Nb2Sn3S2Se8 [P3m1]; r2SCAN+rVV10; mass density: 5.683 g/cm^3; avg. NN distance rNN: 2.633 Å; a: 3.678 Å; lattice constant c: 30.88 Å; mean bond length between the Nb site and its 6 nearest neighbours: 2.613 Å